According to r2SCAN, K2PbAs2O7 in R32 has an E_f of -1.58 eV/atom.